crystal & space group & case & method & remark & result \\
\hline
single F atom inserted into amorphous Ta$_{75}$Si$_{25}$ & - & mean over cells & DFT-r2SCAN & not checked against measurements; a most stable site has a host atom moved to another place, and a lower one may have been missed; a learned potential made the glass & ZPE contribution to the solution energy at the most stable site, referenced to F$_{2}$ molecules in the gas phase 0.04 eV; zero-point vibrational correction to E$_{a}$ for diffusion -0.02 eV \\
P in a subsurface interstitial site below the Si-terminated (021) surface of C49-TiSi$_{2}$ & - & axes a < c < b, 1.2 P atoms/nm², most stable site 2.37 to 4.73 Å deep & rev-vdW-DF2 & the real surface would probably be partly covered by its own adatoms; metastable, as a structure with a displaced host atom lies over 1 eV lower & largest atomic displacement in the host lattice 0.68 angstrom; lattice distortion energy of the host 3.28 eV \\
interstitial H in amorphous Sn-Zn oxide (Sn:Zn = 1:2) & - & 154-atom sample no. 5, Fermi level at the conduction band minimum, against ½H2 & HISS & a learned potential made the glass; not checked against measurements; includes a lasting rearrangement of the glass & minimum formation energy across sites in the -1 charge state (O–H configuration with two electrons trapped nearby) -1.18 eV \\
2×1-reconstructed Ge(100) slab with both atoms of every dimer singly Cl-terminated & - & surface Ge atom (bonded to 3 Ge, and to N of the adsorbate; 1.8 Å below the adsorbate-free surface's top heavy atom) beside reacted Hf(NMe2)4 (turned into C8H24ClHfN4 (with Cl from the slab, on Ge)), coverage 0.78 per nm² & r2SCAN+rVV10 & other products may be lower & shortest Ge–Ge bond 2.47 angstrom; largest bond length d(Ge–Ge) 2.55 angstrom; Ge(surface)-N(adsorbate) bond distance 1.96 angstrom \\
clean Si$_{0.25}$Ge$_{0.75}$(001)-2×1 & - & band of the rock of SiH2 bonded to C and Si (mixed with the motion of the slab's own bonds; one mode per cell) at the reacting site after the step SiH3CH3(g) → SiH2CH3* + H* (at the two atoms of one dimer (bare Si and bare Si)), 2.5 nm² cell & rev-vdW-DF2 & not checked against measurements; the product may have lower forms & absolute IR intensity A per cell (E-field perpendicular to the surface) 0.5 km/mol \\
monoclinic ZrO2 & P21/c & Sr on Zr's site next to a vacancy of O, in its lowest form at each charge & DFT-HSE06 & the supercell may bias an open shell's anisotropy; not checked against measurements & variation in defect formation energy with Fermi level at the top of the valence band, charge state -1, isotropic volume change of -1.5% 149 meV; variation in defect formation energy with Fermi level at the top of the valence band, charge state -1, isotropic volume change of +1.5% -149 meV; E$_{form}$(ε$_{biax}$ = -2%) − E$_{form}$(ε$_{biax}$ = 0), (001) plane, q = -1, E$_{F}$ = E$_{V}$ 395 meV; E$_{form}$(ε$_{biax}$ = +2%) − E$_{form}$(ε$_{biax}$ = 0), (001) plane, q = -1, E$_{F}$ = E$_{V}$ -367 meV; ΔE$_{f}$ (q = -1, E$_{F}$ = E$_{VBM}$) at -1% strain under uniaxial stress along [100] 63 meV; ΔE$_{f}$ (q = -1, E$_{F}$ = E$_{VBM}$) at +1% strain under uniaxial stress along [100] -74 meV \\
gaseous VCp(OH) & - & name: (cyclopentadienyl)(hydroxo)vanadium & B2GP-PLYP-D3(BJ)//ωB97X-D3(BJ) & not checked against measurements & vertical ionization energy 6.96 eV; ionization energy (adiabatic) 6.84 eV \\
alpha-quartz silicon(IV) oxide & P3$_{2}$21, #154 & F–Al defect pair (F$_\text{i}$–Al$_\text{Si}$), net spin 1 μB at charge +1 and 0 μB at charge 0 & DFT-HSE06 & the same atoms are lower as another defect; from an extrapolated curve; such barriers missed their lab check, and real ones can be far lower & classical thermal barrier for hole capture from the 1D configuration-coordinate model, starting charge state 0 0.17 eV; hole capture barrier from Marcus theory (initial charge state 0) 0.20 eV \\
CdS & F-43m & cleavage on the (111) plane, cut between atomic planes 2.54 Å apart, with Cd outermost on one side and S on the other & DFT-r2SCAN & not checked against measurements & σ$_{max}$ of the rigid traction–separation curve 12.6 GPa; opening δ at σ$_{max}$ 0.6 angstrom \\
3C-carborundum & F$\bar{4}$3m, #216 & substitutional Ag on the Si site (Ag$_\text{Si}$), 3C polytype, charge -1, spin 1, about C3v symmetry, nucleus: C with 3 Si at 1.81 Å and 1 Ag at 2.12 Å, 3.52 Å from the atom with the most spin & PBEsol on HSE06 geometries & - & ¹³C Fermi contact term a -1.15 MHz; anisotropic ¹³C HFC A$_{aniso}$ (A∥ = A$_{iso}$ + 2A_aniso) -0.48 MHz; net spin within the atom's Voronoi cell 0.041 electrons \\
Cu$_{2}$Al$_{3}$ & P$\bar{3}$m1, #164 & freestanding NW (wire axis ∥ [10$\bar{1}$0], D = 0.99 nm), 38 atoms per repeat, as Al22Cu16 & DFT-r2SCAN & - & fraction of bulk bonds broken in the ideal cut (bond cutoff 3 Å) 23 %; proportion of under-coordinated atoms in the unrelaxed, as-cut geometry 74 % \\
TiN (titanium(III) nitride) & Fm$\bar{3}$m, #225 & ordered alloy with chlorine at a site fraction x = 1/8 on the nitrogen sublattice, neutral Ti8N7Cl cell of symmetry Fm-3m, in tension along [100], other stresses relaxed & DFT-r2SCAN & - & dilatation at 15% applied strain in tension 9.9 %; dilatation at 17.5% applied strain in tension 11.6 %; dilatation at 20% applied strain in tension 13.3 %; dilatation at 22.5% applied strain in tension 15.0 % \\
amorphous In-Ga-Zn oxide (In:Ga:Zn = 1:2:1) & - & Zn atom (bonded to 4 O at 1.87 to 2.02 Å), defect-free, quenched sample 8 & r2SCAN with semicore states & such values missed their lab check; a learned potential made the glass & ⁶⁷Zn quadrupolar coupling constant C_Q -21.5 MHz \\
the gas-phase protolysis Nb(NH2)2F3 + NH3 → Nb(NH2)3F2 + HF & - & - & collision-limit rate theory on r2SCAN-D4//ωB97X-D3(BJ) & the same calculation in ωB97M-V missed its lab check on rates; no saddle was found, and the real rate may be far lower; a second search found a slower path, over a saddle & upper bound on log10 k$_{HPL}$ at 100 °C (k in cm³/molecule/s) -22.7; upper bound on log10 k$_{HPL}$ at 200 °C (k in cm³/molecule/s) -19.9; upper bound on log10 k$_{HPL}$ at 300 °C (k in cm³/molecule/s) -18.0; upper bound on log10 k$_{HPL}$ at 400 °C (k in cm³/molecule/s) -16.7 \\
beta-trisilicon tetranitride & - & B at an interstitial site (B$_\text{i}$), charge +1 & r2SCAN + T-matrix & not checked against measurements; the defect's scattering is probably a little low; a charged defect's resonance can depend on the cell's size; this method makes the pure crystal's conductivity far too high & frequency of the lowest phonon-scattering resonance, sharp or broad, determined from scattering phase shifts 5.2 THz \\
gas-phase protolysis Al(CH3CH(CH3)O)(CH3)2 + CH3C(O)OH → Al(CH3C(O)O)(CH3)2 + CH3CH(CH3)OH & - & - & ωB97X-D3(BJ) & - & newly formed Al–O bond distance in product 1 1.92 angstrom; BO_Mayer(Al–O) of the new bond in product 1 1.21; Hirshfeld partial charge on the Al atom of the first product 0.55 e; H-O bond length in the second product (bond formed by the reaction) 0.96 angstrom; BO_Mayer(H–O) of the new bond in product 2 0.98 \\